{"compound": "Bi_5 cluster on monolayer MoTe₂", "system": "unreacted with the surface", "method": "r²SCAN+rVV10", "remark": "this method missed its lab check", "energy of the heaped or upright form less the flat-lying form [eV]": -0.99}